Computed values

The (11$\bar{2}$0) surface of C1 Sb1 Ti2 (space group R$\bar{3}$m) (4.8 Å film) was studied in rev-vdW-DF2, where its density of states within about 0.2 eV of the Fermi level equals 0.859 states/eV per atom.
Ag1 Al3 In2 Ti2 (space group Pmmm) was studied in r²SCAN, where its lattice constant a equals 4.057 Å, its lattice constant b equals 4.152 Å, its lattice constant c equals 8.270 Å, its density equals 6.130 g/cm³, its mean distance to the nearest neighbour equals 2.846 Å and its mean distance from Ag to its 12 nearest neighbours equals 2.933 Å.
A neutral O vacancy (site 2 of 7) in Na$_{2}$Ti$_{6}$O$_{13}$ (sodium hexatitanate) (space group C2/m) (42-atom cell, from the pure elements) was studied in SevenNet-0 (machine-learned potential), where its formation energy equals 4.7 eV.
Within HSE06, the (100) surface of B19 MoRh (space group Pmma) (6.6 Å film) is found to have a density of states within about 0.2 eV of the Fermi level of 0.850 states/eV per atom.
Within PBEsol, Hf substituting for Cr in C15 NbCr2 (space group Fd-3m) (25% Hf) is found to have a density of states within about 0.4 eV of the Fermi level of 0.805 states/eV per atom.
Within MS-PBEl, the (110) surface of Heusler ZrNi$_{2}$In (space group Fm$\bar{3}$m) (6.6 Å film) is found to have a calculated band gap of 0.0 eV.
Within HSE06, Au1 In3 La3 Pt2 (space group P$\bar{6}$2m) is found to have a volume of 24 Å³/atom.
Within MS-B86bl, a neutral Nb vacancy in Ge2 Nb1 Si2 W1 (space group P4mm) (24-atom cell, from the pure elements) (remark: doubtful: it includes the strain energy of another functional's geometry) is found to have a formation energy of 4.2 eV.
Within PBEsol, a C substitutional on N (site 3 of 8) in Hf3 N8 V3 Zr2 (space group R3m) (4.17% C) (remark: doubtful: the cells may differ in a second way, such as a distortion that only some of them made, so their differences needn't come from the stated change) is found to have a lattice constant a of 3.118 Å, a lattice constant c of 59.82 Å, a mean distance from the doped site to its 6 nearest neighbours of 2.102 Å and a change in volume per atom of 0.516 %.
Within PET-OMat-S (machine-learned potential), Ca2 Sn1 Te3 (space group Immm) is found to have a volume of 33 Å³/atom.
As measured, bulk Al1 C1 Ti2 (MAX phase, P63/mmc) has a band gap of 0 eV (a metal, no gap). Within r²SCAN+D3(BJ)-ATM, the (11$\bar{2}$0) surface of Al1 C1 Ti2 (space group R3m) (7.6 Å film) is found to have a calculated band gap of 0.0 eV.
The (11$\bar{2}$0) surface of Cu1 Ga1 La1 Pd1 (space group R3m) (6.5 Å film) was studied in HSE06, where its density of states within about 0.2 eV of the Fermi level equals 0.449 states/eV per atom.
Within SevenNet-0 (machine-learned potential), MgFeIr2 (space group Fm-3m) is found to have a lowest optical phonon at the zone centre (negative if imaginary) of 50.08 cm⁻¹.
The (10-10) surface of Sc3CoIn (space group P63/mmc) (11.8 Å film) was studied in r²SCAN, where its surface energy equals 1.0 J/m2.
VCo3Ni3 (space group P63/m) was studied in r²SCAN (remark: doubtful), where its calculated band gap equals 0.0 eV.
An Au substitutional on Pd (11-fold site) in Ge1 Pd2 (space group P31m) (1 in 18) was studied in HSEsol, where its density of states within about 0.4 eV of the Fermi level equals 0.145 states/eV per atom.
Within r²SCAN, a neutral O vacancy (3-fold site) in Ba1 Fe1 O8 S2 (space group P$\bar{3}$) (36-atom cell) is found to have a calculated widest gap near the Fermi level of 1.566 eV and a calculated gap between filled and empty levels of 0.907 eV.
Ag1 Ni3 Sn3 (space group Cm) was studied in PET-OMat-S (machine-learned potential), where its bulk modulus equals 97 GPa.
Within PET-OMat-S (machine-learned potential), Pd1 Rh5 Y6 (space group Cmmm) is found to have a bulk modulus of 103 GPa.
Within LDA, a (001) film of Fe4Al3 (about 10 Å thick ({100} on the underlying cubic axes)) is found to have a work function of 3.9 eV.
PdAg2GaF6 (space group P-1) was studied in r²SCAN, where its volume equals 13 Å³/atom.
Within LDA, Ba1 Ca2 Mg1 O8 Si2 (space group P$\bar{3}$) is found to have a mean electron effective mass of 0.41 m_e.
A Cu substitutional on Hg in Cd1 Hg1 Se4 Zn2 (space group Pm) (1 in 4) was studied in PBEsol (remark: doubtful), where its net spin moment of the cell equals 0.308 μB and its largest spin moment on one atom equals 0.069 μB.
Within r²SCAN+SOC, the (100) surface of La1 Mg2 Pt2 (space group I4/mmm) (4.1 Å film) (remark: doubtful: it includes the strain energy of another functional's geometry) is found to have a surface energy of 1.1 J/m2.
Experiment gives undoped CaO (Fm-3m) a band gap of 7.0 eV. Within WC, an Au substitutional on Ca in CaO (calcium oxide) (1 in 16) is found to have a calculated widest gap near the Fermi level of 1.866 eV and a calculated gap between filled and empty levels of 0.000 eV.
Within PET-OMat-S (machine-learned potential), a Sr substitutional on Ba (7-fold site) in As2 Ba2 Mg1 (space group Cmc2$_{1}$) (1 in 12) is found to have a substitution energy of -0.1 eV.
Within HSE06, the (11-20) surface of GaAl3As2Sb2 (space group P3m1) (6.3 Å film) is found to have a mean distance to the nearest neighbour of 2.492 Å, a distance between the film's outermost nuclei of 4.865 Å and a shortest distance between two atoms of 2.411 Å.
Ag1 Au7 Pd2 Pt1 (space group Cm) was studied in PET-OMat-S (machine-learned potential), where its formation energy equals -0.1 eV/atom.
The (110) surface of Heusler ZrNi2Ga (space group Fm-3m) (8.5 Å film) was studied in BEEF-vdW, where its surface energy equals 1.6 J/m2.
Ca4Fe4P4C3N (space group I4mm) was studied in PET-OMat-S (machine-learned potential), where its volume equals 14 Å³/atom.
Measurements on Al2O3 (α, R-3c) find a band gap of 8.8 eV (300 K). Within LAK, Al2O3 (space group Cm) is found to have a calculated widest gap near the Fermi level of 4.913 eV and a calculated gap between filled and empty levels of 4.913 eV.
Within MS-PBEl, the (100) surface of Ge1 La1 Mg2 Sn1 (space group I4mm) (13.2 Å film) (remark: doubtful: it includes the strain energy of another functional's geometry) is found to have a surface energy of 1.0 J/m2.